{"formula": "Cl6Cs2InK", "sg": "No. 148", "xc": "r2SCAN", "remark": "doubtful: the cell and its end members may not have kept one structure", "mixing enthalpy with respect to R-3 K3InCl6 and R-3 Cs3InCl6 [meV atom⁻¹]": -32.49}